Simulation summary

formula, space group, system, theory, remark, result
hexagonal Ba2SrCl6, "P-62m, hexagonal", shear strain of +3% between the [1-100] and [0001] directions, r2SCAN, without LO-TO splitting, highest zone-center phonon frequency 229 cm⁻¹
trigonal ordered TiMoSe2.5Te1.5, "P3m1, trigonal", "(0001) plane strained biaxially by +3%, remaining dimensions unchanged", r2SCAN+rVV10, -, mean distance to the nearest neighbour 2.625 Å; shortest distance from Mo to its first shell of neighbours 2.589 Å; longest distance from Mo to its first shell of neighbours 2.743 Å
cubic Mo6PtGa, "Pm-3, cubic", -, HSE06, -, formation energy -0.13 eV per atom
Ta5Mo, Cmmm, -, r2SCAN, -, density of states within about 0.2 eV of the Fermi level 1.065 states/eV per atom
tetragonal LaGa3Al, "I4mm, tetragonal", -, PBEsol, without LO-TO splitting, highest zone-center phonon frequency 332 cm⁻¹
orthorhombic CdSiAsP, "I212121, orthorhombic", -, PBEsol, -, calculated band gap 1.12 eV
orthorhombic CoCd3O4, "Pmmm, orthorhombic", -, r2SCAN, -, volume 12.2 Å³ per atom
tetragonal MnCoSe2, "P-4m2, tetragonal", -, optB86b-vdW, doubtful, net magnetic moment 0.27 μB per atom
cubic BaSrInAsO6, "F-43m, cubic", -, HSE06, -, formation energy -2.14 eV per atom
trigonal CuAu2AgIn, "P3m1, trigonal", -, r2SCAN+rVV10, -, formation energy -0.01 eV per atom
tetragonal ordered AlP0.5Sb0.5, "P-4m2, tetragonal", (110) in-plane biaxial strain of +1%, PBEsol, -, volume 24.7 Å³ per atom
CdZnSe2, Pmc21, -, LDA, -, formation energy -0.60 eV per atom